Simulation summary

C1 Hf6 N1 (space group P$\bar{3}$1c) | rSCAN | near-Fermi-level density of states (DOS, window half-width ≈ 0.4 eV): 0.672 states/eV per atom